First-principles data

At the BEEF-vdW level, RhMn3 (P-4m2) shows a magnetic moment per atom of 0.00 μB/atom.

At the HSE06+D3 level, CSe2 (R-3m) shows a D_calc of 2.726 g cm⁻³, an average nearest-neighbor distance of 1.685 Å, a lattice parameter along the a axis of 7.023 Å, a cell length c of 7.270 Å and a mean first-shell distance ⟨R⟩ for the Se site of 1.685 Å.

At the r2SCAN level, Cr2LaSiGeC (P4mm) shows an electronic density of states near the Fermi level (within about 0.2 eV) of 0.425 states/eV per atom, a spin polarization near EF of 3.45 %, a G_Hill of 95.75 GPa, a Hill Young's modulus EH of 231.4 GPa, an elastic constant C11 of 265.9 GPa and an elastic constant C12 of 99.66 GPa.

At the GLLB-SC level, CBrAs (R3m) (under biaxial strain of -0.5% in the (0001) plane) shows a directionally averaged hole effective mass (harmonic mean) of 1.474 m0.

At the SevenNet-0 (machine-learned potential) level, EuRbSe2 (R-3m) shows a G_Hill of 12.06 GPa, a Hill Young's modulus EH of 31.63 GPa, an elastic constant C11 of 44.05 GPa, an elastic constant C12 of 17.79 GPa, an elastic constant C13 of 21.26 GPa and an elastic constant C33 of 43.53 GPa.

At the r2SCAN level, CoPt2Ni9 (P-3m1) shows a magnetic moment per atom of 0.81 μB/atom.

At the TPSS level, Ta3Hf2N4 (P-3m1) shows a cell volume per atom of 12.0 Å^3/atom.

According to r2SCAN, PtNiTa (C2/m) (pressure: 3 GPa) has a cell volume per atom of 14.6 Å^3/atom.